According to HSE06 on r2SCAN geometries, an O atom (bonded to 3 In; 2.09 Å from the defect) at interstitial H (charge -1; as a hydroxyl; nearest metals In at 2.4 Å, In at 2.7 Å, In at 2.7 Å, In at 3.3 Å and In at 3.4 Å) in amorphous ternary oxide containing indium and zinc in a mole ratio of 2 to 1 (remark: such values missed their lab check; a learned potential made the glass; it may ionize in a larger cell; metals trap two of the electrons, and in HSE06 such forms are almost never as stable as charge +1) has a C_Q (e²qQ/h) of ¹⁷O of 5.00 MHz.
At the HSE06 on r2SCAN geometries level, an O atom (bonded to 3 In and 1 Zn; 2.94 Å from the defect) at interstitial H (charge -1; as a hydroxyl; nearest metals Zn at 2.4 Å, Zn at 2.4 Å, Zn at 2.5 Å, In at 2.5 Å and In at 3.1 Å) in amorphous ternary oxide containing indium and zinc in a mole ratio of 5 to 1 (remark: such values missed their lab check; a learned potential made the glass; metals trap two of the electrons, and in HSE06 such forms are almost never as stable as charge +1; includes a lasting rearrangement of the glass) shows a C_Q (e²qQ/h) of ¹⁷O of -3.37 MHz.
According to r2SCAN, an O atom (bonded to 2 In and 1 Ga; 3.57 Å from the defect) at interstitial H (charge -1; as H on metal; nearest metals Ga at 1.7 Å, In at 2.1 Å, In at 2.1 Å, In at 2.9 Å and Ga at 3.2 Å) in a-In–Ga–Zn–O with cation ratio In:Ga:Zn = 3:2:1 (remark: such values missed their lab check; a learned potential made the glass; usually not the lowest form at this charge) has a C_Q (e²qQ/h) of ¹⁷O of 5.23 MHz and an asymmetry parameter η of the electric field gradient tensor of 0.42.
At the r2SCAN level, an O atom (bonded to 3 In and 1 Zn; 3.27 Å from the defect) at an O vacancy holding one H (charge -1; as H on metal; the missing O was bonded to 4 In; nearest metals In at 1.7 Å, In at 1.8 Å, In at 2.2 Å, In at 2.4 Å and Zn at 3.2 Å) in a-In–Ga–Zn–O with cation ratio In:Ga:Zn = 5:1:3 (remark: such values missed their lab check; a learned potential made the glass; it may ionize in a larger cell; metals trap two of the electrons, and in HSE06 such forms are almost never as stable as charge +1) shows a C_Q (e²qQ/h) of ¹⁷O of 1.75 MHz and an asymmetry parameter η of the electric field gradient tensor of 0.62.
At the r2SCAN level, an O atom (bonded to 3 Ga; 3.56 Å from the defect) at interstitial H (charge -1; as a hydroxyl; nearest metals Ga at 2.3 Å, Ga at 2.5 Å, Ga at 2.5 Å, Ga at 2.6 Å and Ga at 2.7 Å) in a-In–Ga–Zn–O with cation ratio In:Ga:Zn = 1:4:1 (remark: such values missed their lab check; a learned potential made the glass; it may ionize in a larger cell; metals trap two of the electrons, and in HSE06 such forms are almost never as stable as charge +1) shows a C_Q (e²qQ/h) of ¹⁷O of 5.98 MHz and an asymmetry parameter η of the electric field gradient tensor of 0.25.
At the LAK on r2SCAN geometries level, an O atom (bonded to 2 In and 2 Zn; 2.92 Å from the defect) at interstitial H (charge +1; as a hydroxyl; nearest metals Zn at 2.4 Å, Zn at 2.4 Å, Zn at 2.5 Å, Zn at 2.6 Å and In at 2.6 Å) in amorphous ternary oxide containing indium and zinc in a mole ratio of 1 to 2 (remark: such values missed their lab check; a learned potential made the glass; the sign means little, as η is near 1) shows a C_Q (e²qQ/h) of ¹⁷O of -2.38 MHz.
At the HSE06 on r2SCAN geometries level, an O atom (bonded to 4 Zn; 3.55 Å from the defect) at interstitial H (charge +1; as a hydroxyl; nearest metals Zn at 2.5 Å, Ga at 2.5 Å, Zn at 2.5 Å, Zn at 2.6 Å and Zn at 2.7 Å) in amorphous ternary oxide containing gallium and zinc in a mole ratio of 1 to 5 (remark: such values missed their lab check; a learned potential made the glass) shows a C_Q (e²qQ/h) of ¹⁷O of -2.06 MHz.
At the HSE06 on r2SCAN geometries level, an O atom (bonded to 2 Ga and 1 Zn; 3.67 Å from the defect) at an O vacancy (charge +2; the missing O was bonded to 2 Ga and 1 Zn; nearest metals Zn at 2.1 Å, Ga at 2.4 Å, Ga at 2.6 Å, Ga at 2.9 Å and Ga at 3.2 Å) in amorphous ternary oxide containing gallium and zinc in a mole ratio of 5 to 1 (remark: such values missed their lab check; a learned potential made the glass) shows a C_Q (e²qQ/h) of ¹⁷O of -4.60 MHz.
At the r2SCAN level, an O atom (bonded to 3 Ga; 2.60 Å from the defect) at an O vacancy with one H 3.0 Å away (charge -1; as H on metal; the missing O was bonded to 2 Ga and 2 Zn; the metals nearest to the vacant site are Ga at 1.1 Å, Ga at 1.7 Å, Zn at 2.5 Å, Ga at 3.2 Å and Zn at 3.4 Å) in amorphous ternary oxide containing gallium and zinc in a mole ratio of 2 to 1 (remark: such values missed their lab check; a learned potential made the glass; metals trap two of the electrons; includes a lasting rearrangement of the glass) shows a C_Q (e²qQ/h) of ¹⁷O of 5.38 MHz and an asymmetry parameter η of the electric field gradient tensor of 0.43.
At the HSE06 on r2SCAN geometries level, an O atom (bonded to 1 In and 3 Ga; 2.98 Å from the defect) at an O vacancy with two H 4.0 and 5.8 Å away (charge +2; as one H on metal and a hydroxyl; the missing O was bonded to 3 Ga; the metals nearest to the vacant site are Ga at 2.1 Å, Ga at 2.2 Å, Ga at 2.6 Å, Ga at 2.8 Å and Ga at 3.0 Å) in amorphous ternary oxide containing indium and gallium in a mole ratio of 1 to 5 (remark: such values missed their lab check; a learned potential made the glass; includes a lasting rearrangement of the glass) shows a C_Q (e²qQ/h) of ¹⁷O of 3.32 MHz.
According to LAK on r2SCAN geometries, an O atom (bonded to 3 Ga; to 3 Ga and 1 Zn without the defect; 3.93 Å from the defect) at an O vacancy with one H 2.4 Å away (charge -1; as H on metal; the missing O was bonded to 3 Ga; the metals nearest to the vacant site are Ga at 1.4 Å, Zn at 2.0 Å, Ga at 2.3 Å, Zn at 3.0 Å and Ga at 3.2 Å) in a-In–Ga–Zn–O with cation ratio In:Ga:Zn = 1:2:1 (remark: such values missed their lab check; a learned potential made the glass; metals trap two of the electrons, and in HSE06 such forms are almost never as stable as charge +1) has a C_Q (e²qQ/h) of ¹⁷O of 3.78 MHz.
At the r2SCAN level, an O atom (bonded to 2 In and 1 Ga; 2.88 Å from the defect) at an O vacancy holding one H (charge +1; as H on metal; the missing O was bonded to 3 In and 1 Zn; nearest metals In at 2.2 Å, In at 2.3 Å, Zn at 2.5 Å, In at 2.6 Å and Ga at 3.3 Å) in amorphous In-Ga-Zn oxide (In:Ga:Zn = 4:1:1) (remark: such values missed their lab check; a learned potential made the glass) shows a C_Q (e²qQ/h) of ¹⁷O of 3.38 MHz and an asymmetry parameter η of the electric field gradient tensor of 0.47.
According to LAK on r2SCAN geometries, an O atom (bonded to 4 In; 3.80 Å from the defect) at an O vacancy with one H 2.0 Å away (charge -1; as H on metal; the missing O was bonded to 1 In, 1 Ga and 1 Zn; the metals nearest to the vacant site are Zn at 1.6 Å, Ga at 1.7 Å, In at 2.3 Å, Zn at 3.4 Å and In at 3.4 Å) in amorphous In-Ga-Zn oxide (In:Ga:Zn = 5:1:6) (remark: such values missed their lab check; a learned potential made the glass; it may ionize in a larger cell; metals trap two of the electrons, and in HSE06 such forms are almost never as stable as charge +1) has a C_Q (e²qQ/h) of ¹⁷O of 1.84 MHz.
According to LAK on r2SCAN geometries, an O atom (bonded to 2 In and 1 Zn; 3.44 Å from the defect) at an O vacancy with one H 2.5 Å away (charge -1; as H on metal; the missing O was bonded to 3 In and 1 Ga; the metals nearest to the vacant site are Ga at 1.6 Å, In at 2.1 Å, In at 2.2 Å, In at 2.4 Å and In at 3.6 Å) in a-In–Ga–Zn–O with cation ratio In:Ga:Zn = 10:1:1 (remark: such values missed their lab check; a learned potential made the glass; the structure isn't a minimum in HSE06; metals trap two of the electrons, and in HSE06 such forms are almost never as stable as charge +1) has a C_Q (e²qQ/h) of ¹⁷O of 3.36 MHz.
According to r2SCAN, an O atom (bonded to 2 Ga and 2 Zn; 3.23 Å from the defect) at an O vacancy holding one H (charge +1; as H on metal; the missing O was bonded to 4 Zn; nearest metals Zn at 1.8 Å, Zn at 2.1 Å, Zn at 2.7 Å, Zn at 2.8 Å and Ga at 3.5 Å) in amorphous In-Ga-Zn oxide (In:Ga:Zn = 1:3:6) (remark: such values missed their lab check; a learned potential made the glass) has a C_Q (e²qQ/h) of ¹⁷O of 3.31 MHz and an asymmetry parameter η of the electric field gradient tensor of 0.72.
According to r2SCAN, an O atom (bonded to 2 In and 2 Ga; 2.97 Å from the defect) at interstitial H (charge +1; as a hydroxyl; nearest metals Ga at 2.4 Å, Ga at 2.5 Å, In at 2.6 Å, In at 2.6 Å and In at 2.7 Å) in amorphous ternary oxide containing indium and gallium in a mole ratio of 1 to 1 (remark: such values missed their lab check; a learned potential made the glass) has a C_Q (e²qQ/h) of ¹⁷O of -2.41 MHz and an asymmetry parameter η of the electric field gradient tensor of 0.63.